According to r²SCAN+rVV10, Al0.67Sc0.33N in the zinc blende structure with hafnium occupying 4.17% of the cation sites and carbon 4.17% of the anion sites (stress-free, one quasi-random Al30Sc16Hf2C2N46 cell) (remark: not checked against measurements) has an a of 4.563 Å.